| Formula | System | Method | Remark | Result |
|---|---|---|---|---|
| monoclinic HfO2(001) film on an amorphous SiO2 substrate | O vacancy with added 2 H (charge +4; 0.1 Å into the amorphous SiO2 from the interface; nearest its centre are O at 1.6 Å, H at 1.9 Å and O at 2.1 Å) in a stack | PBEsol on HSE06 geometries | atoms' shifts narrowly missed their lab check; one small model of the interface; the passivant doesn't stay bonded at the defect | initial-state shift in the 1s binding energy of one oxygen atom caused by the defect centered 1.6 Å away 3.19 eV; initial-state shift in the 1s binding energy of one oxygen atom caused by the defect centered 2.1 Å away 2.74 eV; initial-state shift in the 4f binding energy of one hafnium atom caused by the defect centered 2.4 Å away 1.25 eV; initial-state shift in the 1s binding energy of one oxygen atom caused by the defect centered 3.1 Å away 0.72 eV; initial-state shift in the 2p binding energy of one silicon atom caused by the defect centered 3.1 Å away 2.10 eV; initial-state shift in the 4f binding energy of one hafnium atom caused by the defect centered 3.4 Å away 1.09 eV |
| amorphous Al2O3 on amorphous InGaZnO4 | C on O's site with added H (charge +7; 4.6 Å into the amorphous InGaZnO4 from the interface; nearest its centre are O at 1.4 Å, C at 1.6 Å and H at 1.6 Å) in a stack | PBEsol on HSE06 geometries | atoms' shifts narrowly missed their lab check; one small model of the interface; includes a wider rearrangement of the stack; an unsure alignment; atoms move off their sites | initial-state shift in the 1s binding energy of one oxygen atom caused by the defect centered 1.4 Å away 2.10 eV; initial-state contribution to the defect-induced O 1s binding-energy shift ΔE_B of an individual atom 1.9 Å from the defect center (algebraically lower of 2 distinct shifts at that distance) 1.59 eV; defect-induced O 1s core-level binding energy shift (initial-state approximation, single atom at 1.9 Å from the defect centre, higher-valued of 2 groups there) 1.78 eV; initial-state shift in the 2p binding energy of one gallium atom caused by the defect centered 2.1 Å away 1.22 eV; initial-state shift in the 2p binding energy of one zinc atom caused by the defect centered 2.3 Å away 0.67 eV; initial-state contribution to the defect-induced O 1s binding-energy shift ΔE_B of an individual atom 2.5 Å from the defect center (algebraically lower of 2 distinct shifts at that distance) 0.28 eV |